monoclinic BaBiO3 (C2/m) | PBEsol | density of states within about 0.4 eV of the Fermi level: 0.085 states/eV per atom
AlNiCuB2 (Cmmm), superlattice period 1 + 1 | SCAN | density of states within about 0.4 eV of the Fermi level: 0.260 states/eV per atom
AlSe (Fm-3m) | HSE06 | density of states within about 0.4 eV of the Fermi level: 0.362 states/eV per atom
ordered InSb0.5As0.5 (P4/mmm), superlattice period 3 + 3 | PBEsol | density of states within about 0.4 eV of the Fermi level: 0.512 states/eV per atom
IrRu2Hf3 (P4/mmm) | PBEsol | density of states within about 0.4 eV of the Fermi level: 0.574 states/eV per atom | shear modulus (Hill average): 79.51 GPa | Young's modulus (Hill average): 212.4 GPa | elastic constant C11: 301.7 GPa | elastic constant C12: 188.5 GPa | elastic constant C13: 151.4 GPa
CoFeRu4Sc6 (P4/mmm), superlattice period 2 + 2 | PBEsol | density of states within about 0.4 eV of the Fermi level: 0.865 states/eV per atom | spin polarisation near the Fermi level: -23.18 % | largest spin moment on one atom: 1.680 μB
WB2 (R-3m) | MVS | density of states within about 0.4 eV of the Fermi level: 0.265 states/eV per atom
Ag4Y2AlLa (P4/nmm), superlattice period 2 + 2 | PBEsol | density of states within about 0.4 eV of the Fermi level: 0.716 states/eV per atom